LAK + Boltzmann transport with a constant relaxation time run on EuGe2-type SrGe2, r2SCAN structure (remark: the same calculation in r2SCAN missed its lab check on Hall coefficients for a constant mean free path; the mean Hall coefficient's sign depends on the scattering that is assumed; so anisotropic that a polycrystal's value can lie far from the mean) finished: ordinary weak-field Hall coefficient at 295 K (negative if electron-like) (field along a) = 130 ×10⁻¹⁰ m³/C, ordinary weak-field Hall coefficient at 295 K (negative if electron-like) (field along c) = 40.4 ×10⁻¹⁰ m³/C, ordinary weak-field Hall coefficient at 295 K (negative if electron-like) (averaged over directions) = 100 ×10⁻¹⁰ m³/C